Computed values

## Fe6GeGa in P-6m2
MS-PBEl results
remark: doubtful: it includes the strain energy of another functional's geometry
energy of formation: -0.16 eV/atom